{"formula": "CaNb4O6", "sg": "P4/mmm", "xc": "DFT (r2SCAN)", "mean atomic volume [A^3/atom]": 12.6}
{"formula": "InSb", "sg": "C2/m", "xc": "r²SCAN with spin-orbit coupling", "signed inversion gap at the r2SCAN level (positive if normal, negative if inverted) [eV]": -0.55}
{"formula": "Sb2O5", "sg": "C2/c", "xc": "hybrid DFT (HSE06)", "theoretical band gap [eV]": 2.33, "observed": "Sb2O5 (phase not stated): band gap = 3.0 eV (anodic passive film on the metal)"}
{"formula": "SnVO3F", "sg": "P21/c", "xc": "r²SCAN+rVV10", "theoretical density [g cm⁻³]": 5.70, "ΔE vs. competing phases [meV atom⁻¹]": 27, "cohesive energy [eV/atom]": 5.43}
{"formula": "Sc2Fe3Si3", "sg": "P4/nmm", "xc": "DFT (r2SCAN)", "E_f [eV/atom]": -0.49}
{"formula": "V2MoO5", "sg": "C2/c", "xc": "r²SCAN+U", "remark": "not an altermagnet", "degree of spin polarisation of a current flowing in the best direction [%]": 0.00, "maximum altermagnetic spin splitting [eV]": 0.00, "average altermagnetic (AM) splitting of opposite-spin bands [eV]": 0.000}
{"formula": "TiMo4Ga2", "sg": "P2/m", "case": "spin-restricted", "xc": "DFT (r2SCAN)", "mean atomic volume [A^3/atom]": 15.2}
{"formula": "HgBeTe2", "sg": "I-42d", "xc": "hybrid DFT (HSE06)", "theoretical smallest direct band-gap energy E_g,dir [eV]": 1.91}